formula & case & theory & remark & result \\
\hline
tetragonal-phase Hf0.5Zr0.5O2 with space group P42/nmc & ε_xx = ε_yy = -2% referred to the polar phase's (001) plane, this phase's own lowest-energy orientation, one SQS realization, Hf16Zr16O64 & HSE06 on r2SCAN+rVV10 geometries & not checked against measurements & theoretical VBM–CBM gap 5.84 eV \\
rock salt AlN with In on 16.7% of the cation sites & stress-free, one quasi-random Al40In8N48 cell & HSE06 on r2SCAN+rVV10 geometries & this method missed its lab check & theoretical VBM–CBM gap (counting any defect levels) 4.88 eV \\
layered hexagonal AlN co-doped with 8.33 cat% Mg and 8.33 cat% Si, held flat & σ = 0, single SQS configuration, Al40Mg4Si4N48 & HSE06 on r2SCAN+rVV10 geometries & this method missed its lab check & theoretical VBM–CBM gap (counting any defect levels) 4.46 eV \\
P21/c monoclinic phase of HfO2 with Sc dopants at 6.25% of cation sites and charge-neutralizing O vacancies at 1.56% of sites & ε_xx = ε_yy = +3% referred to the polar phase's (111) plane, this phase's own lowest-energy orientation, one SQS realization, Hf30Sc2O63 & HSE06 on r2SCAN+rVV10 geometries & not checked against measurements & theoretical VBM–CBM gap (counting any defect levels) 5.33 eV \\
Gd-doped orthorhombic Pbcn HfO2 with 6.25% of cation sites doped and charge-compensating O vacancies on 1.56% of O sites & σ = 0, single SQS configuration, Hf30Gd2O63 & HSE06 on r2SCAN+rVV10 geometries & not checked against measurements; 4f levels left out & theoretical VBM–CBM gap (counting any defect levels) 4.98 eV \\
polar orthorhombic (Pca21) ZrO2 with Ce on 12.5% of the cation sites & stress-free, one quasi-random Zr28Ce4O64 cell, uniform polarization reversal with oxygen crossing the cation planes, through Pbcm & HSE06 on r2SCAN+rVV10 geometries & - & theoretical VBM–CBM gap (at the transition state) 3.87 eV \\
SrTiO3 perovskite with 2 H_i and 1 V_Sr per 8 f.u. & cell relaxed to zero stress, most favorable configuration found, in space group Pm & DFT-LDA & not checked against measurements & theoretical VBM–CBM gap 2.03 eV \\
Nd-doped wurtzite AlN with Nd on 8.33% of cation sites & σ = 0, Al44Nd4N48 SQS (one configuration), lowest path found for P reversal of 48 f.u., no constraint on the path & HSE06 on r2SCAN+rVV10 geometries & 4f levels left out & theoretical VBM–CBM gap (at the transition state) 4.33 eV \\
polar Pca2₁ ZrO2 containing Sc on 6.25% of cation sites together with compensating O-site vacancies on 1.56% of O sites & Zr30Sc2O63 SQS (one configuration), (001) film strained biaxially by 0%, collective polarization reversal with role reversal of polar and spacer layers & HSE06 on r2SCAN+rVV10 geometries & - & theoretical VBM–CBM gap (at the transition state) 5.36 eV \\
charge-compensated wurtzite Ga0.75Sc0.25N with 2.08% of the cation sites and 2.08% of the N sites vacant & σ = 0, single SQS configuration, Ga35Sc12N47 & HSE06 on r2SCAN+rVV10 geometries & this method missed its lab check & theoretical VBM–CBM gap (counting any defect levels) 2.11 eV \\
wurtzite polymorph of AlN & (0001) film, biaxial in-plane strain of +2% & G0W0@r2SCAN on r2SCAN+rVV10 geometries & the same calculation in HSE06 missed its lab check & theoretical VBM–CBM gap 5.96 eV \\
tetragonal (P42/nmc) Hf0.5Zr0.5O2 with Lu on 6.25% of the cation sites and Ta on 6.25% of the cation sites & stress-free, one quasi-random Hf14Zr14Lu2Ta2O64 cell & r²SCAN & not checked against measurements & theoretical VBM–CBM gap (counting any defect levels) 4.28 eV \\